Calculated properties

Al1 Fe6 Si1 (P4/mmm); GGA-PBE; calculated density: 7.11 g/cm^3; energy relative to competing phases: 1 meV atom⁻¹; cohesive energy per atom: 4.94 eV atom⁻¹; DOS at EF: 0.71 per eV per atom
La2 Ni1 O6 Pt1 (P2₁/c); r²SCAN+rVV10; calculated density: 8.47 g/cm^3; energy relative to competing phases: -16 meV atom⁻¹; cohesive energy per atom: 6.10 eV atom⁻¹
Ag1 K1 (Pm3̄m); GGA-PBE; calculated density: 3.47 g/cm^3; cohesive energy per atom: 1.61 eV atom⁻¹; DOS at EF: 0.19 per eV per atom
Sc2OSe (P4/mmm); GGA-PBE; calculated density: 4.46 g/cm^3; cohesive energy per atom: 5.55 eV atom⁻¹; DOS at EF: 0.76 per eV per atom
Bi2 Ce1 Li1 (P4/nmm); r²SCAN+rVV10; calculated density: 8.51 g/cm^3; cohesive energy per atom: 3.58 eV atom⁻¹
Rh1 Y3 (Pnma); r²SCAN; calculated density: 5.63 g/cm^3; energy relative to competing phases: -7 meV atom⁻¹; cohesive energy per atom: 4.97 eV atom⁻¹; DOS at EF: 0.91 per eV per atom
C2 Ca1 N1 Na1 (Cm); r²SCAN; calculated density: 2.46 g/cm^3; cohesive energy per atom: 5.06 eV atom⁻¹
Li2 Na4 S9 Sc4 (P3m1), non-spin-polarized; r²SCAN; calculated density: 2.55 g/cm^3; cohesive energy per atom: 4.53 eV atom⁻¹